Simulation summary

Q: What does r2SCAN+rVV10 give for a surface Al atom (bonded to 5 O, and to O of the adsorbate; 1.7 Å below the adsorbate-free surface's top heavy atom) beside intact adsorbed MeOH on hydroxylated α-Al2O3(1-102) substrate with 4.1 × 10¹⁴ terminal and 4.1 × 10¹⁴ bridging OH groups per cm² (adsorbed at an areal density of 0.82/nm²)?
A: The length of the shortest aluminum–oxygen bond is 1.78 angstrom, the longest Al–O bond is 1.99 angstrom and the Al–O bond length to the adsorbate is 1.92 angstrom.